Computed values

Task: estimate the PET-MAD, on structures that it relaxed and DFT didn't result for Nb7Ir22Zn7 (001) (C2/m) (remark: on (001), next to Zn).
Answer: MLIP energy of adjacent coadsorbed H2 fragments (MLIP-relaxed structures) -0.03 eV

Q: What does PET-MAD, on structures that it relaxed and DFT didn't give for the (001) surface of Cu14Ni2Te15 (Pm) (remark: on the first side of (001), next to Cu and Ni)?
A: The MLIP energy of adjacent coadsorbed H2 fragments (MLIP-relaxed structures) is -0.66 eV.

Task: estimate the PET-MAD, on structures that it relaxed and DFT didn't result for the (311) surface of spinel MgV2O4 (Fd-3m) (remark: on (311), next to V).
Answer: MLIP energy of adjacent coadsorbed H2 fragments (MLIP-relaxed structures) -1.36 eV

Q: What does PET-MAD, on structures that it relaxed and DFT didn't give for the (031) surface of Co2NiGe6 (Immm) (remark: on (031), next to Ge and Ni)?
A: The MLIP energy of adjacent coadsorbed H2 fragments (MLIP-relaxed structures) is 0.30 eV.

Task: estimate the PET-MAD, on structures that it relaxed and DFT didn't result for Mn3Rh4PdAgIn3 (001) (P21) (remark: on (001), next to Mn and Pd).
Answer: MLIP energy of adjacent coadsorbed H2 fragments (MLIP-relaxed structures) -1.31 eV

Q: What does PET-MAD, on structures that it relaxed and DFT didn't give for Ti2Al2C (0001) (P-3m1) (remark: on (0001), next to Al)?
A: The MLIP energy of adjacent coadsorbed H2 fragments (MLIP-relaxed structures) is -0.15 eV.

Q: What does PET-MAD, on structures that it relaxed and DFT didn't give for NiZn5As4 (111) (P-42m) (remark: on the NiZn3 side of (111), next to As and Ni)?
A: The MLIP energy of adjacent coadsorbed H2 fragments (MLIP-relaxed structures) is 0.70 eV.

Task: estimate the PET-MAD, on structures that it relaxed and DFT didn't result for Ni3Sn2Ir4Te6 (10-10) (P-3m1) (remark: on the Te side of (10−10), next to Ir).
Answer: MLIP energy of adjacent coadsorbed H2 fragments (MLIP-relaxed structures) -0.38 eV

Task: estimate the PET-MAD, on structures that it relaxed and DFT didn't result for Pd12Cu3Sb4 (0001) (P63/m) (remark: on (0001), next to Cu and Pd).
Answer: MLIP energy of adjacent coadsorbed H2 fragments (MLIP-relaxed structures) -0.71 eV

Q: What does PET-MAD, on structures that it relaxed and DFT didn't give for Na3PtAg2Sn3 (10-10) (P-62m) (remark: on (10−10), next to Ag and Sn)?
A: The MLIP energy of adjacent coadsorbed H2 fragments (MLIP-relaxed structures) is 0.09 eV.

Task: estimate the PET-MAD, on structures that it relaxed and DFT didn't result for Ni11Ru11Al20Te2 (001) (P-4m2) (remark: on (001), next to Ni and Ru).
Answer: MLIP energy of adjacent coadsorbed H2 fragments (MLIP-relaxed structures) 0.35 eV